Computed values

Task: estimate the r2SCAN+rVV10 result for an unsupported (112) nanosheet comprising 8 cationic layers of t-Hf<sub>0.5</sub>Zr<sub>0.5</sub>O<sub>2</sub> (P42/nmc) (indexed using lattice parameters 3.6, 3.6 and 5.2 Å, alternating planes of hafnium and zirconium, uptake of 2 H<sub>2</sub>O per 37 Å² cell on each face) (remark: the same calculation in HSE06 missed its lab check; it may have no barrier to the lower form; sensitive to the arrangement of H; only metastable; the k-mesh can miss a band edge).
Answer: IE from the bulk valence band edge (two-face mean) 7.13 eV

Q: What does r2SCAN+rVV10 give for an unsupported (100) nanosheet comprising 10 cationic layers of t-HfO<sub>2</sub> (P42/nmc) (indexing cell: 3.6 × 3.6 × 5.2 Å, adsorbates: none) (remark: the same calculation in HSE06 missed its lab check; it may have no barrier to the lower form; only metastable; the k-mesh can miss a band edge)?
A: The IE from the bulk valence band edge (two-face mean) is 7.20 eV.

Task: estimate the one-shot HSE06 on r2SCAN+rVV10 orbitals and geometries result for a freestanding ZrO<sub>2</sub> membrane with (010) faces and 6 cation layers, derived from the monoclinic P21/c polymorph (1 O per face in a 27 Å² surface unit cell, each replaced with 2 F) (remark: this method missed its lab check; the k-mesh can miss a band edge).
Answer: IE from the bulk valence band edge (two-face mean) 8.98 eV